Task: estimate the PBEsol+DMFT result for FeTi in R-3m.
Answer: maximum PM-phase persistent d-shell moment 0.110 μ_B, largest equal-time local magnetic moment of any d shell 1.658 μ_B and quasiparticle mass enhancement 1/Z 1.268

Q: What does PBEsol give for Ta2V3Co in R-3m?
A: The volume per atom is 14.0 Å³ per atom.